Relaxed structures from a DFT study of C on La's site in La2O3 (P-3m1)

They can include metastable forms and reference structures, such as a clean host or a free molecule. Learned potentials proposed many of the starting structures, and made any amorphous part.

A periodic cell (CLa47O72, net moment 1 μB), relaxed in HSE06:
120
Lattice="0 13.6321 0 11.8057 -6.816 0 0 -6.816 -12.254" pbc="T T T"
O 9.81 -10.247 -12.213
O 4.262 -7.015 -12.188
O 7.924 -6.862 -12.238
O 11.767 -6.754 -12.221
O 5.938 -3.431 -12.214
O 1.973 -3.09 -12.159
O 11.488 -0.199 -12.187
O 7.824 -0.045 -12.238
O 3.983 0.062 -12.221
La 9.823 -7.944 -10.759
La 0.024 -4.551 -10.838
La 3.919 -4.55 -10.838
La 1.972 -1.137 -10.772
La 5.926 -1.128 -10.759
La 1.971 5.661 -10.796
La 5.904 -7.944 -10.721
La 11.754 -4.572 -10.718
La 7.816 -4.535 -10.718
La 9.845 -1.128 -10.721
La 3.995 2.245 -10.718
La 7.933 2.282 -10.718
O 1.972 -5.712 -10.179
O 11.774 -9.098 -10.107
O 9.795 -5.66 -10.06
O 3.975 -2.282 -10.106
O 1.972 1.221 -10.136
O 5.954 1.157 -10.059
O 0.029 4.509 -10.053
O 3.914 4.51 -10.053
O 7.898 -9.106 -10.034
O 5.897 -5.66 -10.046
O 7.851 -2.29 -10.035
O 9.852 1.156 -10.047
O 0.044 -4.548 -8.378
O 3.899 -4.547 -8.378
O 9.846 -7.931 -8.273
O 11.772 -4.569 -8.297
O 1.971 -1.146 -8.299
O 5.903 -1.115 -8.273
O 3.977 2.248 -8.297
O 1.972 5.655 -8.275
O 5.886 -7.968 -8.241
O 7.847 -4.528 -8.235
O 9.863 -1.152 -8.242
O 7.903 2.288 -8.235
La 11.79 -9.125 -7.741
La 3.959 -2.308 -7.741
La 1.972 1.157 -7.664
La 0.008 4.516 -7.657
La 3.936 4.517 -7.657
La 1.972 7.927 -7.694
La 5.854 -5.676 -7.639
La 9.797 -5.669 -7.634
La 7.868 -2.245 -7.633
La 5.952 1.147 -7.634
La 9.894 1.14 -7.639
La 7.881 4.571 -7.633
O 7.852 -6.836 -6.144
O 9.898 -3.456 -6.077
O 1.971 -3.357 -6.114
O 5.787 -3.399 -6.115
O 0.139 0.014 -6.051
O 3.803 0.015 -6.051
O 7.899 -0.02 -6.144
O 1.971 3.212 -6.09
O 5.852 3.36 -6.077
O 9.962 3.417 -6.115
O 0.039 6.911 -6.146
O 3.904 6.912 -6.146
La 1.972 -1.272 -4.923
La 9.874 -7.994 -4.62
La 7.87 -4.58 -4.611
La 3.948 -4.525 -4.584
La 11.718 -4.49 -4.617
La 5.875 -1.178 -4.62
La 9.833 -1.133 -4.623
La 7.879 2.236 -4.61
La 4.031 2.326 -4.618
La 11.801 2.29 -4.584
La 5.917 5.683 -4.623
La 1.972 5.758 -4.631
O 9.811 -5.738 -4.03
O 7.88 -2.303 -4.01
O 5.938 1.077 -4.031
O 9.849 1.128 -3.959
O 7.87 4.513 -4.01
O 0.031 4.597 -4.04
O 3.912 4.598 -4.041
O 5.9 7.944 -3.959
O 3.836 -2.23 -3.87
O 1.972 8.004 -3.933
O 0.107 11.402 -3.87
O 1.972 1.015 -3.606
C 1.972 0.595 -2.427
O 11.609 -4.443 -2.29
O 4.14 2.373 -2.292
O 7.88 -4.572 -2.185
O 5.956 -1.179 -2.248
O 9.858 -1.16 -2.195
O 7.869 2.244 -2.184
O 9.793 5.637 -2.247
O 1.972 5.742 -2.218
O 5.891 5.656 -2.195
O 1.972 -0.585 -2.069
O 11.789 2.274 -2.147
O 3.961 9.09 -2.147
La 0.051 4.503 -1.557
La 3.892 4.503 -1.558
La 9.878 -5.719 -1.544
La 7.905 -2.302 -1.545
La 5.871 1.097 -1.545
La 9.836 1.104 -1.512
La 7.843 4.514 -1.545
La 5.913 7.92 -1.512
La 1.972 7.988 -1.52
La 4.042 -2.274 -1.441
La 11.707 4.542 -1.441
O 1.972 10.486 -0.179
O 5.872 -3.366 -0.049
O 9.877 3.45 -0.049

A periodic cell (CLa47O72, charge -1), relaxed in HSE06:
120
Lattice="0 13.6321 0 11.8057 -6.816 0 0 -6.816 -12.254" pbc="T T T"
O 9.884 -3.375 -12.212
O 7.905 0.068 -12.16
O 5.894 3.379 -12.222
O 9.918 -10.497 -11.88
C 10.293 -11.674 -11.399
La 9.941 -1.104 -10.851
La 5.843 -7.9 -10.745
La 3.838 -4.52 -10.723
La 7.874 -4.522 -10.749
La 11.781 -4.548 -10.728
La 1.953 -1.172 -10.704
La 5.924 -1.147 -10.745
La 3.818 2.271 -10.742
La 7.589 2.315 -10.742
La 1.898 5.722 -10.711
La 9.875 -7.977 -10.644
O 10.087 1.765 -10.15
O 7.813 -9.072 -10.138
O 9.816 -5.711 -10.078
O 5.881 -5.637 -10.127
O 3.976 -2.256 -10.071
O 7.936 -2.249 -10.135
O 5.774 1.118 -10.071
O 3.901 4.544 -10.096
O 2.086 -5.75 -9.975
O 11.771 -2.31 -10.018
O 1.917 1.123 -10.043
O 0.006 -2.081 -9.946
O 9.853 -0.933 -8.458
O 7.813 2.225 -8.397
O 5.86 -7.927 -8.345
O 11.752 -4.559 -8.269
O 3.97 -4.51 -8.286
O 7.881 -4.51 -8.318
O 5.97 -1.119 -8.317
O 3.881 2.284 -8.283
O 9.776 -7.959 -8.247
O 2.025 -1.132 -8.238
O 1.931 5.652 -8.21
La 5.912 -5.667 -7.663
La 0.024 -2.222 -7.663
La 7.935 -2.208 -7.695
La 3.923 4.548 -7.652
La 2.032 7.947 -7.674
La 9.811 -5.69 -7.629
La 3.989 -2.258 -7.627
La 11.746 -2.255 -7.628
La 1.919 1.14 -7.627
La 5.844 1.138 -7.624
La 9.772 1.209 -7.552
La 7.799 4.517 -7.645
O 0.012 9.084 -7.347
O 7.797 -6.831 -6.153
O 9.79 -3.275 -6.157
O 0.003 -0.013 -6.19
O 7.927 0.045 -6.173
O 5.899 3.398 -6.2
O 3.991 6.835 -6.171
O 5.974 -3.371 -6.103
O 4.018 0.012 -6.108
O 1.913 3.354 -6.071
O 9.472 3.416 -6.091
O 2.288 -3.275 -6.037
O 11.708 -0.311 -5.962
La 9.783 -8.011 -4.666
La 2.001 -1.201 -4.654
La 0.001 9.001 -4.713
La 3.934 -4.508 -4.642
La 7.855 -4.503 -4.605
La 5.909 -1.124 -4.606
La 0.036 2.222 -4.585
La 3.918 2.25 -4.588
La 7.873 2.27 -4.581
La 1.929 5.629 -4.637
La 5.888 5.714 -4.614
La 9.905 -1.208 -4.542
O 9.818 -5.702 -4.067
O 11.779 4.464 -4.122
O 1.962 7.939 -4.056
O 3.951 4.528 -3.991
O 4.004 -2.249 -3.912
O 7.852 -2.249 -3.889
O 1.968 1.097 -3.945
O 5.901 1.137 -3.931
O 9.843 1.074 -3.943
O 7.805 4.541 -3.924
O 5.932 7.981 -3.946
O 0.031 4.438 -3.839
O 1.981 -1.194 -2.261
O 3.916 2.235 -2.175
O 11.797 2.172 -2.209
O 9.818 5.626 -2.25
O 1.969 5.686 -2.239
O 5.933 5.729 -2.166
O 3.926 9.096 -2.202
O 7.915 -4.519 -2.116
O 5.892 -1.127 -2.138
O 0.001 2.181 -2.126
O 7.908 2.258 -2.141
O 9.875 -1.266 -2.001
La 9.839 -5.789 -1.572
La 0.01 11.282 -1.588
La 3.905 -2.274 -1.521
La 7.795 -2.22 -1.516
La 1.967 1.054 -1.482
La 9.868 1.059 -1.504
La 5.902 1.158 -1.496
La 3.939 4.541 -1.523
La 7.846 4.511 -1.527
La 1.967 7.931 -1.543
La 5.872 7.964 -1.535
La 0.163 4.467 -1.44
O 5.965 3.45 -0.059
O 2.191 3.627 -0.146
O 3.936 6.866 -0.052
O 0.119 13.093 -0.098
O 3.873 -0.016 -0.045
O 7.811 0.014 -0.047
O 0.033 6.789 -0.005
O 1.957 10.108 -0.021

A periodic cell (CLa47O72, charge -3, net moment 2 μB), relaxed in HSE06:
120
Lattice="0 13.6321 0 11.8057 -6.816 0 0 -6.816 -12.254" pbc="T T T"
O 5.872 3.416 -12.25
O 9.861 -10.415 -11.962
C 10.119 -11.676 -11.366
La 7.9 -4.532 -10.762
La 9.9 -0.871 -10.754
La 9.889 -8.016 -10.653
La 5.852 -7.906 -10.739
La 3.846 -4.524 -10.724
La 11.762 -4.542 -10.737
La 1.982 -1.161 -10.708
La 6.003 -1.127 -10.729
La 3.839 2.276 -10.746
La 7.685 2.293 -10.7
La 1.885 5.707 -10.721
O 8.039 -2.27 -10.155
O 7.815 -9.016 -10.096
O 9.817 -5.731 -10.057
O 5.89 -5.631 -10.118
O 3.989 -2.265 -10.083
O 11.734 -2.283 -10.053
O 5.75 1.128 -10.084
O 3.899 4.542 -10.095
O 2.095 -5.769 -9.978
O 1.927 1.129 -10.049
O 10.156 1.976 -10.024
O 0.041 -2.06 -9.943
O 9.968 -0.941 -8.363
O 5.835 -7.898 -8.329
O 11.762 -4.564 -8.28
O 3.956 -4.52 -8.286
O 7.888 -4.481 -8.315
O 5.946 -1.176 -8.297
O 3.889 2.279 -8.276
O 7.718 2.384 -8.303
O 9.807 -7.954 -8.238
O 2.035 -1.132 -8.241
O 1.94 5.637 -8.232
La 5.923 -5.634 -7.661
La 0.029 -2.235 -7.667
La 7.985 -2.146 -7.728
La 5.877 1.104 -7.663
La 9.711 1.28 -7.674
La 2.025 7.924 -7.673
La 9.81 -5.679 -7.632
La 3.981 -2.272 -7.627
La 11.773 -2.274 -7.627
La 1.93 1.135 -7.63
La 3.928 4.539 -7.647
La 7.798 4.599 -7.627
O 0.019 9.069 -7.324
O 7.809 -6.772 -6.188
O 9.821 -3.282 -6.156
O 0.024 -0.019 -6.177
O 7.886 0.051 -6.224
O 3.96 6.826 -6.156
O 5.934 -3.412 -6.076
O 4 -0.008 -6.105
O 1.921 3.332 -6.078
O 5.832 3.461 -6.125
O 9.501 3.459 -6.086
O 2.279 -3.281 -6.024
O 11.803 -0.343 -5.9
La 0.005 8.992 -4.736
La 9.804 -8.01 -4.644
La 3.942 -4.52 -4.627
La 7.854 -4.522 -4.6
La 2.004 -1.209 -4.637
La 5.918 -1.138 -4.616
La 0.031 2.208 -4.569
La 3.924 2.243 -4.599
La 7.87 2.287 -4.615
La 1.916 5.626 -4.611
La 5.851 5.684 -4.619
La 9.926 -1.209 -4.547
O 9.821 -5.704 -4.06
O 11.785 4.463 -4.102
O 5.903 1.123 -3.963
O 9.838 1.079 -3.988
O 3.919 4.506 -3.971
O 1.973 7.933 -4.037
O 4.011 -2.254 -3.906
O 7.869 -2.26 -3.908
O 1.967 1.086 -3.932
O 7.812 4.565 -3.95
O 5.932 7.962 -3.945
O 0.018 4.416 -3.815
O 1.983 -1.21 -2.242
O 5.91 -1.135 -2.157
O 3.926 2.218 -2.176
O 7.885 2.25 -2.208
O 9.83 5.622 -2.233
O 1.946 5.672 -2.205
O 5.876 5.685 -2.228
O 0.006 8.986 -2.243
O 3.924 9.089 -2.193
O 7.906 -4.536 -2.122
O 0.002 2.169 -2.122
O 9.876 -1.262 -2.019
La 11.801 4.457 -1.56
La 9.839 -5.78 -1.492
La 3.934 -2.286 -1.515
La 7.816 -2.251 -1.501
La 1.962 1.042 -1.472
La 5.921 1.149 -1.515
La 9.86 1.098 -1.519
La 3.925 4.524 -1.516
La 7.829 4.536 -1.527
La 1.961 7.925 -1.543
La 5.89 7.915 -1.519
La 0.125 4.442 -1.405
O 7.797 0.028 -0.056
O 9.894 3.211 -0.077
O 5.993 3.428 -0.065
O 2.194 3.587 -0.136
O 7.725 6.684 -0.118
O 3.926 6.856 -0.064
O 0.105 13.159 -0.122
O 3.882 -0.027 -0.044
O 0.039 6.798 0
O 1.93 10.123 -0.014

A periodic cell (CLa47O72, charge -2, net moment 1 μB), relaxed in HSE06:
120
Lattice="0 13.6321 0 11.8057 -6.816 0 0 -6.816 -12.254" pbc="T T T"
O 11.801 -6.829 -12.237
O 9.838 -3.475 -12.241
O 1.957 3.341 -12.241
C 11.8 -0.003 -12.114
O 11.801 -12.463 -11.925
La 9.874 -8.012 -10.718
La 5.925 -7.948 -10.737
La 3.846 -4.554 -10.705
La 7.854 -4.587 -10.739
La 11.801 -4.582 -10.738
La 1.922 -1.196 -10.717
La 5.871 -1.132 -10.737
La 3.941 2.229 -10.739
La 7.949 2.262 -10.705
La 9.734 -1.214 -10.624
La 2.061 5.602 -10.624
O 7.861 -9.079 -10.068
O 5.868 -5.671 -10.086
O 9.819 -5.714 -10.079
O 3.934 -2.263 -10.068
O 7.801 -2.317 -10.053
O 11.801 -2.271 -10.098
O 1.976 1.102 -10.079
O 5.927 1.145 -10.086
O 3.994 4.499 -10.053
O 11.801 -8.988 -10.002
O 2.157 -5.862 -9.935
O 9.638 0.954 -9.936
O 9.823 -7.957 -8.27
O 5.894 -7.933 -8.306
O 7.856 -4.57 -8.279
O 11.801 -4.606 -8.319
O 1.972 -1.141 -8.27
O 5.901 -1.117 -8.306
O 3.939 2.246 -8.279
O 3.928 -4.508 -8.247
O 9.809 -1.257 -8.234
O 7.868 2.308 -8.247
O 1.987 5.559 -8.234
La 11.801 -9.091 -7.682
La 9.776 1.048 -7.657
La 2.019 7.864 -7.657
La 5.867 -5.686 -7.642
La 9.823 -5.696 -7.638
La 3.933 -2.251 -7.61
La 7.81 -2.299 -7.598
La 11.801 -2.346 -7.603
La 1.972 1.12 -7.638
La 5.929 1.13 -7.642
La 3.986 4.517 -7.598
La 7.862 4.565 -7.61
O 11.8 2.216 -7.386
O 7.854 -0.007 -6.207
O 3.942 6.809 -6.207
O 7.842 -6.812 -6.11
O 11.8 -6.831 -6.083
O 9.861 -3.491 -6.101
O 5.906 -3.367 -6.133
O 3.954 0.005 -6.11
O 1.934 3.324 -6.101
O 5.89 3.45 -6.133
O 2.176 -3.233 -5.99
O 11.8 -0.377 -6.021
O 9.619 3.583 -5.99
La 11.8 2.267 -4.773
La 9.827 -7.969 -4.586
La 11.801 -4.607 -4.57
La 3.888 -4.484 -4.621
La 7.839 -4.545 -4.637
La 1.968 -1.154 -4.586
La 9.896 -1.184 -4.598
La 5.905 -1.105 -4.592
La 3.956 2.271 -4.637
La 7.907 2.332 -4.621
La 1.9 5.632 -4.598
La 5.891 5.711 -4.592
O 7.869 -2.265 -3.993
O 9.867 1.128 -4.045
O 5.944 1.16 -3.991
O 11.8 4.479 -3.971
O 3.927 4.551 -3.993
O 1.929 7.944 -4.046
O 5.852 7.975 -3.991
O 9.78 -5.672 -3.926
O 3.958 -2.226 -3.884
O 2.015 1.144 -3.926
O 7.838 4.59 -3.884
O 11.8 -2.376 -3.845
O 11.801 -4.619 -2.156
O 7.784 -4.538 -2.239
O 5.885 -1.082 -2.182
O 9.872 -1.13 -2.178
O 11.8 2.231 -2.188
O 4.011 2.278 -2.239
O 7.922 2.286 -2.2
O 1.923 5.686 -2.178
O 5.91 5.734 -2.182
O 3.873 9.102 -2.201
O 1.904 -1.117 -2.122
O 9.892 5.699 -2.122
La 9.703 -5.593 -1.524
La 7.862 -2.261 -1.528
La 3.935 -2.243 -1.495
La 9.849 1.114 -1.543
La 2.092 1.222 -1.524
La 5.953 1.165 -1.526
La 11.8 4.435 -1.547
La 3.933 4.555 -1.528
La 7.86 4.574 -1.495
La 1.946 7.93 -1.543
La 5.842 7.981 -1.526
La 11.801 -2.366 -1.442
O 9.528 -3.323 -0.184
O 2.267 3.494 -0.183
O 5.816 -3.372 -0.056
O 5.979 3.444 -0.057
O 3.941 0.011 -0.037
O 7.82 0.048 -0.017
O 7.853 6.827 -0.037
O 3.975 6.864 -0.017

A periodic cell (CLa47O72, charge -3, net moment 2 μB), relaxed in HSE06:
120
Lattice="0 13.6321 0 11.8057 -6.816 0 0 -6.816 -12.254" pbc="T T T"
O 11.798 -6.831 -12.248
O 11.365 -12.888 -11.732
La 7.888 -4.563 -10.751
La 3.92 2.239 -10.752
La 9.865 -8.019 -10.718
La 5.899 -7.931 -10.741
La 11.792 -4.569 -10.741
La 3.858 -4.543 -10.724
La 1.934 -1.2 -10.719
La 5.912 -1.13 -10.741
La 7.92 2.299 -10.695
La 9.824 -1.103 -10.627
La 1.997 5.642 -10.64
O 5.885 -5.657 -10.1
O 9.829 -5.719 -10.065
O 3.961 -2.257 -10.074
O 7.872 -2.283 -10.074
O 1.969 1.098 -10.079
O 5.912 1.149 -10.099
O 3.958 4.513 -10.076
O 7.838 -9.056 -10.046
O 2.157 -5.827 -9.952
O 11.802 -2.3 -10.016
O 0 -2.152 -9.987
O 9.497 0.985 -9.807
O 9.815 -7.965 -8.252
O 5.864 -7.917 -8.311
O 7.877 -4.555 -8.299
O 3.947 -4.507 -8.271
O 1.994 -1.153 -8.267
O 5.927 -1.12 -8.32
O -0.001 2.211 -8.303
O 3.922 2.257 -8.3
O 9.843 -1.216 -8.189
O 7.791 2.35 -8.199
O 1.973 5.602 -8.215
La 11.804 -9.081 -7.679
La 5.888 -5.665 -7.653
La 2.018 7.903 -7.666
La 9.838 -5.699 -7.638
La 3.96 -2.261 -7.624
La 7.847 -2.29 -7.624
La 1.963 1.112 -7.643
La 5.894 1.133 -7.647
La 9.727 1.095 -7.589
La 0 4.475 -7.588
La 3.962 4.524 -7.616
La 7.835 4.587 -7.603
O 11.793 2.227 -7.391
O 5.94 -3.39 -6.163
O 7.822 0.001 -6.186
O 3.956 6.833 -6.176
O 7.833 -6.798 -6.123
O 9.868 -3.494 -6.097
O 0.013 -0.009 -6.138
O 3.962 0.006 -6.127
O 1.951 3.331 -6.097
O 5.82 3.466 -6.116
O 2.222 -3.275 -6.024
O 9.584 3.554 -6.007
O 0.012 6.482 -5.963
La 0.002 9.049 -4.769
La 9.814 -7.997 -4.614
La 7.87 -4.556 -4.623
La 3.915 -4.508 -4.63
La 2.009 -1.174 -4.626
La 9.908 -1.185 -4.593
La 5.936 -1.107 -4.605
La 0.003 2.21 -4.571
La 3.94 2.279 -4.616
La 7.881 2.325 -4.623
La 1.903 5.643 -4.591
La 5.867 5.71 -4.592
O 9.846 1.129 -4.063
O 7.884 -2.277 -3.994
O 5.92 1.156 -3.983
O 3.918 4.551 -3.963
O 1.953 7.947 -4.035
O 5.885 7.975 -3.972
O 0.01 11.299 -4.049
O 9.82 -5.7 -3.949
O 4.011 -2.252 -3.928
O 1.995 1.124 -3.935
O 0.003 4.437 -3.851
O 7.804 4.577 -3.917
O 7.838 -4.553 -2.22
O 1.998 -1.175 -2.228
O 5.908 -1.089 -2.19
O 9.881 -1.127 -2.193
O 11.804 2.205 -2.236
O 3.984 2.267 -2.213
O 7.904 2.28 -2.21
O 9.835 5.632 -2.206
O 1.923 5.692 -2.175
O 5.908 5.73 -2.171
O 3.902 9.093 -2.199
O 0.002 2.221 -2.132
La 0.026 11.283 -1.598
La 9.78 -5.674 -1.514
La 3.966 -2.255 -1.52
La 7.887 -2.27 -1.524
La 2.028 1.149 -1.52
La 9.854 1.128 -1.546
La 5.935 1.156 -1.523
La 3.922 4.55 -1.514
La 7.857 4.559 -1.507
La 1.95 7.941 -1.543
La 5.877 7.979 -1.522
La 0 4.462 -1.424
O 5.846 -3.379 -0.052
O 9.541 -3.239 -0.12
O 2.245 3.532 -0.146
C 0.078 13.424 -0.13
O 3.958 -0.003 -0.044
O 7.829 0.048 -0.019
O 9.85 3.265 -0.004
O 5.979 3.447 -0.045
O 7.9 6.818 -0.041
O 3.975 6.865 -0.017
O 1.946 10.13 -0.003

A periodic cell (CLa47O72, charge -4, net moment 1 μB), relaxed in HSE06:
120
Lattice="0 13.6321 0 11.8057 -6.816 0 0 -6.816 -12.254" pbc="T T T"
O 1.967 3.231 -12.235
O 0.468 -6.2 -11.7
La 7.899 -4.565 -10.761
La 3.9 2.25 -10.751
La 9.852 -8.019 -10.718
La 5.867 -7.931 -10.739
La 3.884 -4.507 -10.698
La 1.95 -1.208 -10.712
La 5.921 -1.109 -10.738
La 9.863 -1.125 -10.665
La 0.011 2.244 -10.744
La 7.925 2.298 -10.734
La 1.945 5.716 -10.637
O 7.818 -9.061 -10.057
O 5.893 -5.652 -10.099
O 9.837 -5.717 -10.07
O 7.878 -2.284 -10.086
O 5.912 1.16 -10.096
O 3.928 4.526 -10.062
O 11.8 -8.941 -9.972
O 11.801 -2.317 -9.992
O 3.985 -2.238 -10.025
O 9.629 1.026 -9.958
O 1.965 1.095 -10.05
O 2.334 -5.83 -9.802
O 9.792 -7.971 -8.258
O 5.857 -7.92 -8.31
O 11.802 -4.597 -8.299
O 7.888 -4.547 -8.311
O 5.955 -1.098 -8.304
O 3.914 2.258 -8.296
O 7.834 2.319 -8.277
O 4.02 -4.461 -8.196
O 2 -1.157 -8.235
O 9.847 -1.176 -8.188
O 1.951 5.607 -8.173
La 11.8 -9.063 -7.674
La 9.778 1.123 -7.671
La 5.902 1.16 -7.651
La 5.921 -5.667 -7.65
La 9.846 -5.705 -7.643
La 7.865 -2.285 -7.633
La 11.799 -2.337 -7.583
La 3.983 -2.23 -7.597
La 1.951 1.112 -7.63
La 3.946 4.521 -7.628
La 7.823 4.56 -7.623
La 2.075 7.923 -7.592
O 0.011 9.06 -7.411
O 11.777 -6.816 -6.189
O 7.835 0.04 -6.159
O 5.847 3.423 -6.177
O 3.976 6.827 -6.161
O 7.835 -6.8 -6.134
O 9.851 -3.479 -6.105
O 6.007 -3.363 -6.13
O 3.97 0.016 -6.118
O 1.926 3.316 -6.09
O 2.235 -3.29 -6.01
O 9.554 3.522 -6.046
O 11.802 -0.292 -5.946
La 0 9.045 -4.767
La 9.778 -7.998 -4.649
La 11.797 -4.591 -4.567
La 3.935 -4.507 -4.626
La 7.877 -4.538 -4.607
La 2.005 -1.2 -4.621
La 9.9 -1.152 -4.601
La 5.949 -1.104 -4.603
La 3.894 2.243 -4.592
La 7.867 2.301 -4.637
La 1.896 5.645 -4.598
La 5.849 5.706 -4.61
O 11.784 4.496 -4.108
O 1.966 7.951 -4.057
O 7.895 -2.263 -3.973
O 1.941 1.089 -3.959
O 9.838 1.146 -4.042
O 5.891 1.158 -3.968
O 3.909 4.526 -3.994
O 7.764 4.555 -3.953
O 5.902 7.966 -3.978
O 9.823 -5.707 -3.949
O 11.797 -2.355 -3.872
O 4.034 -2.257 -3.945
O 9.751 5.613 -2.278
O 0.002 9.016 -2.263
O 7.844 -4.547 -2.206
O 2.026 -1.246 -2.25
O 5.909 -1.089 -2.183
O 9.878 -1.107 -2.192
O 3.923 2.247 -2.197
O 7.873 2.272 -2.208
O 1.923 5.699 -2.203
O 5.878 5.719 -2.196
O 3.916 9.085 -2.211
O 11.787 -4.53 -2.133
La 11.761 4.513 -1.606
La 9.829 -5.733 -1.521
La 3.969 -2.269 -1.518
La 7.894 -2.264 -1.518
La 1.903 1.056 -1.468
La 9.849 1.148 -1.55
La 5.891 1.157 -1.522
La 3.899 4.531 -1.522
La 7.816 4.549 -1.53
La 1.944 7.958 -1.55
La 5.892 7.965 -1.521
La 11.798 -2.318 -1.423
C 11.725 6.557 -0.276
O 9.557 -3.199 -0.096
O 5.941 3.441 -0.052
O 2.252 3.658 -0.059
O 7.829 6.808 -0.058
O 5.847 -3.379 -0.042
O 3.929 -0.045 -0.031
O 7.825 0.052 -0.01
O 9.828 3.262 -0.015
O 0.004 6.821 -0.008
O 3.98 6.863 -0.001
